First-principles data

LiY2Te3 [Immm, no. 71] by r2SCAN+rVV10 → heat of formation -1.55 eV per atom
C6H18Mn2O16 [P-1] by r2SCAN+U+rVV10 → heat of formation -1.14 eV per atom
Cs3LaEr2Se6 [C2/m] by r2SCAN+rVV10 → heat of formation -2.05 eV per atom
Tl3Tm2YS6 [C2/m, no. 12] by r2SCAN+rVV10 → heat of formation -1.74 eV per atom
Th2ScNi2 [P4/mbm, no. 127] by r2SCAN meta-GGA → heat of formation -0.36 eV per atom
LuRhF6 [Fm-3m, no. 225] by r2SCAN meta-GGA → heat of formation -3.03 eV per atom
K3GaSe3 [C2/m, no. 12] by r2SCAN+rVV10 → heat of formation -1.26 eV per atom
Ca2MgPuO6 [P2_1/c, no. 14] by r2SCAN meta-GGA → heat of formation -3.04 eV per atom